Computed values

r²SCAN+rVV10 predicts that orthorhombic NiSi (011) covered by hexagonal AlN (10-10) (remark: this method missed its lab check) has an out-of-plane static dielectric constant of the film material (bulk value) of 7.74 and a surface-normal component of the film material's bulk electronic dielectric tensor of 4.19. r²SCAN+rVV10 predicts that R-3c LaAlO3(10-14), distorted by relaxation, on Im-3m Mo(110) (remark: this method missed its lab check) has a film electronic permittivity (out-of-plane) of 4.41. r²SCAN+rVV10 with HSE06 band edges gives orthorhombic PdS2 (001) on an orthorhombic SiB3 (110) substrate a valence band offset ΔE_v (positive if lower in SiB3) of 0.52 eV and a conduction band offset ΔE_c (positive if lower in SiB3) of -0.77 eV. r²SCAN+rVV10 gives orthorhombic Sr2Si (001) covered by rhombohedral Sb (01-15) a closest atomic contact across the interface of 2.57 Å and an interface dipole Δ of 1.83 eV.